First-principles data

With PBEsol molecular dynamics, we obtain for one impact of a neutral 25 eV Ar atom on α-cristobalite SiO$_2$(101) with 4.9 × 10¹⁴ F atoms/cm² (incident along the surface normal, aim point 0.1 Å from the topmost Si, trajectory 0.72 Å from F (1.3 Å above the top) and 0.10 Å from Si (0.1 Å below the top), T = 0 K) (remark: not checked against measurements; one trajectory, not a mean) a number of the slab's bonds left broken (between the atoms that remain, after relaxing) of 1 and a number of new bonds in the slab (between the atoms that remain, after relaxing) of 2.
Calculations on 4H-SiC (P63mc) with O on 2.78% of the C sites (1.3×10²¹ cm⁻³) (periodic array of neutral dopants, site beside 4 Si (quasi-cubic), at the undoped r2SCAN lattice, site symmetry m, no spin-orbit coupling) with HSE06 on r2SCAN geometries (remark: not checked against measurements; another form is close in energy, and other methods may prefer it) yield a band velocity relative to the undoped band's (corrected for the array's band folding, conduction band, at the level that one electron per dopant would reach) of 0.88, a spectral weight kept by the unfolded band (conduction band, at the level that one electron per dopant would reach) of 74 %, a share of the band on O (conduction band, at the level that one electron per dopant would reach) of 1.2 % and a share of the band on the replaced atom before doping (conduction band, at the level that one electron per dopant would reach) of 1.3 %.
With DFT (r2SCAN), we obtain for an O atom (bonded to 2 In and 2 Zn; 3.81 Å from the defect) (the lower in coupling of 2 such) at an O vacancy (charge +2; the missing O was bonded to 1 In, 1 Ga and 1 Zn; nearest metals Zn at 1.8 Å, Ga at 2.0 Å, In at 2.6 Å, In at 3.3 Å and In at 3.4 Å) in amorphous In-Ga-Zn-O (In:Ga:Zn = 3:1:2) (remark: such values missed their lab check; a learned potential made the glass; the structure isn't a minimum in HSE06) a quadrupole coupling C_Q of ¹⁷O of -3.10 MHz and a field-gradient asymmetry η of 0.65.
With ωB97M-V//ωB97X-D3(BJ), we obtain for the gas-phase protolysis Ta(CH3)3ClI + HI → Ta(CH3)3I2 + HCl a Eckart tunneling factor at the highest transition state (100 °C) of 1.1, a Eckart tunneling factor at the highest transition state (200 °C) of 1.1, a Eckart tunneling factor at the highest transition state (300 °C) of 1 and a Eckart tunneling factor at the highest transition state (400 °C) of 1.
Calculations on an O atom (neighbours Ga at 1.84 Å (which has 4 O), Zn at 1.92 Å (3 O), Zn at 1.93 Å (4 O); 2.74 Å from the defect) at an O vacancy with one H 2.1 Å away (charge 0; as H on metal; the missing O was bonded to 1 Ga and 3 Zn; the metals nearest to the vacant site are Ga at 1.7 Å, Zn at 2.1 Å, Zn at 2.4 Å, Zn at 2.4 Å and Zn at 3.3 Å) in amorphous Ga-Zn mixed oxide with a molar Ga-to-Zn ratio of 1:2 with LAK on r2SCAN geometries (remark: a learned potential made the glass; it may ionize in a larger cell; this form is never the stable one in HSE06) yield a net s spin on the atom (in its PAW sphere) of 0.012 electrons and a net p spin on the atom (in its PAW sphere) of 0.047 electrons.
Calculations on an F atom (bonded to Si of the surface; F-surface Si 1.60 Å; one of 2 alike) of reacted ClF3 (split into Cl (on Ge) and 3 × F (on Si)) on buckled-dimer Si$_{0.5}$Ge$_{0.5}$(100)p(2×2) surface without adsorbates (areal coverage of 0.82 per square nanometer) with r2SCAN on r2SCAN+rVV10 geometries (remark: one random arrangement of the alloy; other products may be lower) yield a Bader charge of F (ground state) of -0.85 e, a Bader charge of F (with the core hole, counting its charge) of -0.05 e, an adsorbate's gain of Bader electrons with the core hole (which overstates the charge transfer) of 0.15 and a range of the initial-state F 1s shifts over the like atoms (highest less lowest) of 0.15 eV.
With harmonic transition-state theory on r2SCAN+rVV10//rev-vdW-DF2, we obtain for the elementary step CF$_3$CO* → CCF$_3$* + O* on O-covered Ir(111) with 5.8 preadsorbed O atoms per nm² (1.03 nm² surface supercell) (remark: the same calculation in rev-vdW-DF2 missed its lab check on clean surfaces' barriers; the barrier may be too high, as the path starts above the reactants' lowest state) a log10 of the forward rate constant in s⁻¹ (200 °C) of -7.6, a log10 of the forward rate constant in s⁻¹ (300 °C) of -4.0, a log10 of the forward rate constant in s⁻¹ (400 °C) of -1.5 and a log10 of the backward rate constant in s⁻¹ (300 °C, per site at unit coverages) of -3.2.
With rev-vdW-DF2, we obtain for an ordered monolayer of the thiol C11H25NS (R-SH → RS* + H*, R = 11-aminoundecyl, H* on a surface anion) on bare monoclinic HfO2(001) (3.79 molecules per nm², 1 per cell) a number of gauche bonds in the tails of 0 per cell, a mean number of bonds to the surface of 2 per molecule and a mean bond length from the molecule's S to the surface's Hf of 2.79 Å.
Calculations on amorphous Ir60Ta15N25 (melt-quenched) with DFT-PBEsol (remark: its elements have begun to separate, so it may depend on the cell's size; a learned potential made the glass) yield a shortest distance from Ta to the nearest Ta of 2.98 Å, a shortest distance from Ta to the nearest N of 1.86 Å, a shortest distance from Ta to the nearest Ir of 2.53 Å, a shortest distance from N to the nearest N of 2.47 Å, a shortest distance from N to the nearest Ir of 1.85 Å and a shortest distance from Ir to the nearest Ir of 2.43 Å.
With B3LYP-D4/C-PCM, we obtain for the intermediate in the aqueous oxidation of the Si-H bond of Si(SiH3)2(OH)-H (a cluster model of silicon) by H2SO5 (3 further explicit waters, etchant at 1 mol/L, its parts already together, multistep oxidation; at this point: adduct) a Si-H distance (bond to the leaving group) of 1.477 Å.
With LC-ωPBE-D3(BJ)/SMD//B3LYP-D4, we obtain for the aqueous cleavage of the Si-N bond of Si(OSi(OH)3)(OH)2-NHSiH3 (a cluster model of nitride with silica on it) by H2F3⁻ (microsolvated by 3 extra waters, 1 mol/L etchant, associative route) (remark: this method missed its lab check; the change with temperature is unreliable; ωB97M-V's Si-N barriers are far below those from measured etch rates) a log10 of the Eyring rate per bond in s⁻¹ (80 °C, 1 mol/L of etchant) of 4.7.
With rev-vdW-DF2, we obtain for the band of the wag of NH2 bonded to Hf and Si (mixed with the twist of NH2 bonded to Hf and Si; the higher in wavenumber of 2 such; one mode per cell) at the reacting site before the step N-HfCl2(NH2)* + NH3 → N-HfCl(NH2)2* + HCl (earlier: HfCl4 binds at N-H and loses Cl as HCl, then NH3 replaces the grafted group's Cl with NH2, releasing HCl) on (0001) face of beta-Si$_3$N$_4$ carrying 6.0 NH$_2$ sites and 6.0 NH sites per nm² (1.5 nm² supercell) (remark: such values missed their lab check in r2SCAN+rVV10) a harmonic wavenumber of 996 cm-1.
With rev-vdW-DF2, we obtain for Ru(EtCp)2 adsorbed on Ru(0001) precovered with 7.5 CO per nm² (1.59 nm² surface supercell) a shortest bond from adsorbate C to surface Ru of 2.29 Å, a longest C-C bond length within the adsorbate of 1.53 Å, a longest Ru-C bond length within the adsorbate of 2.22 Å and a C-H bond length within the adsorbate of 1.14 Å.
With r2SCAN+rVV10, we obtain for the reaction Si-C + CH3OH → Si-OCH3 + H-C of one molecule with one Si-C bond in organosilicate glass (SiCOH) with 25% of the bridging O atoms replaced by CH$_2$ (Si$_{32}$C$_{16}$O$_{48}$H$_{32}$ supercell) (at one 1.84 Å bond picked for a low product, with the attacked Si bonded to 3 O and 1 C, and the leaving C to 2 H and 2 Si at angles of 106°, 111° and 117° to the bond, in the product) (remark: the glass is a bond-switching model) a distance from the attacked Si to the leaving C of 3.90 Å, a distance from the attacked Si to the molecule's O of 1.61 Å, a distance from the molecule's O to the transferred H of 2.37 Å and a distance from the leaving C to the transferred H of 1.09 Å.
Calculations on Pb on Zn's site in wurtzite ZnO [P63mc] (in its lowest form at each charge) with hybrid DFT (HSE06) (remark: not checked against measurements) yield a relaxation volume (charge 0) of 13.9 Å³, a slope of the formation energy with tensile biaxial strain in the (001) plane (charge 0) of -121 meV/% and a slope of the formation energy with tensile strain under uniaxial stress along [100] (charge 0) of -34 meV/%.
Calculations on the reaction Si-O + H2 → Si-H + H-O of one molecule with one Si-O bond in Si$_{30}$B$_8$O$_{72}$ model of borosilicate glass with four B for every 15 Si (at the bond giving the lowest saddle point located) with PBE0-D3(BJ) on r2SCAN+rVV10 geometries (remark: barely checked against measurements; the glass is a bond-switching model; probably about 0.2 eV too low, to judge by coupled cluster on molecules) yield an activation barrier (from the molecule's lowest state beside the bond) of 2.02 eV.
Calculations on a surface In atom (bonded to 5 O, and to I of the adsorbate; 1.0 Å below the adsorbate-free surface's top heavy atom) beside reacted SiH2I2 (split into H2ISi (on O) and I (on In)) on clean bixbyite In$_2$O$_3$(111) surface (areal coverage of 0.56 per square nanometer) with PBEsol ΔSCF on r2SCAN+rVV10 geometries (remark: its lab check passed, but had no case like this; other products may be lower) yield a core-level In 3d5/2 binding-energy shift (relative to the substrate's own line) of 0.17 eV.
Calculations on a Si atom (bonded to 3 N at 1.71 to 1.79 Å; 1.6 Å from the defect's centre; 4.4 Å into the amorphous Si3N4 from the interface at the Ga face (0001) of GaN) at an N vacancy (charge +1; 3.4 Å into the amorphous Si3N4 from the interface at the Ga face (0001) of GaN) in a stack of Si$_3$N$_4$/GaN system (polar GaN orientations) with PBEsol ΔSCF on HSE06 geometries (remark: atoms' shifts narrowly missed their lab check; one small model of the interface; the frozen core made Si's shifts 12% too large in test molecules) yield a core-level Si 2p binding-energy shift (relative to the mean line inside the amorphous Si3N4 without the defect) of 0.11 eV, an initial-state part of the Si 2p shift (relative to the mean line inside the amorphous Si3N4 without the defect) of 0.65 eV and a final-state (screening) part of the Si 2p shift (relative to the mean line inside the amorphous Si3N4 without the defect) of -0.54 eV.
With r2SCAN ΔSCF on HSE06 geometries, we obtain for an O atom (bonded to 1 C at 1.56 Å and 2 Si at 1.71 to 1.76 Å; 1.8 Å from the defect's centre; 0.8 Å into the amorphous SiO2 from the interface) at a Si dangling bond (backed by three C) (charge +1; 0.6 Å into the 4H-SiC from the interface) in a stack of SiO$_2$ on (1-100) 4H-SiC (remark: atoms' shifts narrowly missed their lab check; one small model of the interface) a core-level O 1s binding-energy shift (relative to the mean line inside the amorphous SiO2 without the defect) of 1.93 eV.
Calculations on wurtzite-structure AlN containing 16.7 at.% calcium and 16.7 at.% tin relative to total cations (σ = 0, Al$_{32}$Ca$_8$Sn$_8$N$_{48}$ SQS (one configuration), lowest path found for P reversal of 48 f.u., no constraint on the path) with DFT (LDA) (remark: not checked against measurements) yield a switching barrier of 60.8 meV per formula unit.
With optB88-vdW on rev-vdW-DF2 geometries, we obtain for an ordered monolayer of the thiol C12H26S (R-SH → RS* + ½ H2, R = dodecyl) on bare WC(0001), ending in W (4.55 molecules per nm², 1 per cell) (remark: this kind of calculation missed its lab check; such changes were mostly too negative; noisy by about 0.05 eV) a change in work function on coating of -2.23 eV.
With ωB97M-V//ωB97X-D3(BJ), we obtain for the gas-phase silylation NbCl5 + Si2Cl6 → Nb(SiCl3)Cl4 + SiCl4 (remark: not checked against measurements) a reaction enthalpy at 298 K of -5.5 kJ/mol, a Gibbs energy of reaction at 100 °C and 1 bar of -4.7 kJ/mol, a Gibbs energy of reaction at 200 °C and 1 bar of -5.0 kJ/mol, a Gibbs energy of reaction at 300 °C and 1 bar of -5.3 kJ/mol and a Gibbs energy of reaction at 400 °C and 1 bar of -5.8 kJ/mol.
With rev-vdW-DF2 on rescaled r2SCAN+rVV10 geometries, we obtain for mode I cleavage on (001) in phosphorus (P) [Cmce, orthorhombic] (black-phosphorus-type structure, axes a < c < b, with a stepped cut in a cell of 3.30 × 10.68 Å) (remark: not checked against measurements; may be of another magnetic state) a relaxed work of separation (both faces together, for the lowest structure found in r2SCAN+rVV10) of 0.872 J/m².
With ωB97X-D3(BJ), we obtain for the reactant complex of the gas-phase ligand exchange Ni(acac)2 + SiH3N(CH3)2 → Ni(N(CH3)2)(acac) + SiH3OC(CH3)(CHC(CH3)(O)) (triplet; acac: acetylacetonate) a Ni-O distance (bond that the reaction breaks) of 2.00 Å, a Ni-O Mayer bond order (bond that the reaction breaks) of 0.94, a Si-N distance (bond that the reaction breaks) of 1.77 Å, a Si-N Mayer bond order (bond that the reaction breaks) of 0.92, a Ni-N distance (bond that the reaction forms) of 2.11 Å and a Ni-N Mayer bond order (bond that the reaction forms) of 0.39.
Calculations on an In atom (with a share of the trapped electrons; neighbours O at 2.12, 2.18, 2.18, 2.30 and 2.45 Å; nearest metal Ga at 3.12 Å; 2.07 Å from the defect) at an O vacancy (charge 0; the missing O was bonded to 2 In and 1 Ga; nearest metals In at 1.9 Å, In at 2.1 Å, Ga at 2.1 Å, In at 3.4 Å and In at 3.5 Å) in amorphous In-Ga oxide (In:Ga = 3:1) with HSE06 ΔSCF on r2SCAN geometries (remark: not checked against measurements; a learned potential made the glass; it may ionize in a larger cell) yield a core-level In 3d binding-energy shift (relative to its element's mean in the defect-free film) of -0.33 eV.
With r2SCAN+rVV10//rev-vdW-DF2, we obtain for the reaction TiF$_4$* + H* → TiF$_3$* + HF* on Si-terminated C54-TiSi$_2$(111) precovered with 17.6 H per nm² (1.36 nm² surface supercell) (remark: the same calculation in rev-vdW-DF2 missed its lab check on clean surfaces' barriers; the surface itself rearranges; the layer has a lower arrangement that the search missed; the barrier may be too high, as the path starts above the reactants' lowest state; the layer rearranges into a higher form than its reference, and a lower one may exist; the search may have missed a lower arrangement of the layer; may include a further rebuilding of the surface; a lower path, on which other bonds change too, may exist; the barrier may be too low, as DFT didn't follow the whole path) an activation barrier from the separately adsorbed reactants of 2.90 eV.
With hybrid DFT (HSE06), we obtain for a $\mathrm{La_{Zr}}$-$\mathrm{W_{Hf}}$ pair in HZO (HfZrO$_4$) [Pc, monoclinic] (polar orthorhombic phase, Hf and Zr in alternate (001) planes, charge -3, spin 1, about C1 symmetry, nucleus: O with 1 Hf at 2.02 Å, 1 W at 2.10 Å and 1 La at 2.40 Å, 2.1 Å from the atom with the most spin) a principal ¹⁷O hyperfine value (smallest in size) of -1.23 MHz, a principal ¹⁷O hyperfine value (middle in size) of 4.20 MHz, a principal ¹⁷O hyperfine value (largest in size) of -4.71 MHz and a core-polarization part of the isotropic ¹⁷O hyperfine coupling of 2.37 MHz.
Calculations on RhF$_6$* → RhF$_5$* + F* on Rh(111) precovered with 7.9 CO/nm² (1.01 nm² surface supercell) with optB88-vdW//rev-vdW-DF2 (remark: the same calculation in rev-vdW-DF2 missed its lab check on clean surfaces' barriers) yield an activation barrier from the adsorbed reactant of 0.72 eV.
Calculations on Si_Hf near the o-Hf$_{0.5}$Zr$_{0.5}$O$_2$(100)/a-SiO$_2$ interface (distance into orthorhombic Hf$_{0.5}$Zr$_{0.5}$O$_2$ from interface 1: 4.5 Å, site with 7 O bonds) with TASK (remark: one site in one model; the same calculation in HSE06 missed its lab check) yield an effective correlation energy U (charge -1) of -0.14 eV.
Calculations on a $\mathrm{N_{O}}$-$\mathrm{V_{Ga}}$ pair in β-gallium oxide [C2/m, monoclinic] (CN(Ga site) = 4 O at 1.84 Å on average, CN(O site) = 3 Ga at 1.87 Å on average, total moment 0 μ_B in the -2 charge state and 1 μ_B in the -3 charge state) with DD-r2SCAN (remark: one charge is never the lowest (negative U); a lower electronic state was found; the pair isn't bound at some charges; from an extrapolated curve; such values missed their lab check) yield a relaxation energy (charge -3, from the geometry of charge -2) of 4.64 eV.
Calculations on the etch step *GeF3 + HF(g) → *GeF3-F + H (on 1 O) (HF splitting its H-F bond; once the site has reacted with 3 HF) on rutile-structured GeO$_2$ (110) surface without adsorbates (1.07 nm² supercell) with HSE06-D3(BJ)//r2SCAN+rVV10 (remark: not checked against measurements; sensitive to the slab's thickness) yield an adsorption energy before reaction (negative if bound) of -0.47 eV and a reaction energy (from the separated reactants to the product) of -1.12 eV.
Calculations on gaseous V(OH)(OEt)3⁺ (singlet, cation of: triethoxo(hydroxo)vanadium) with ωB97X-D3(BJ) yield a shortest V-O distance (center to ligand) of 1.684 Å, a longest V-O distance (center to ligand) of 1.728 Å, a smallest O-V-O angle of 107 degrees and a largest O-V-O angle of 112 degrees.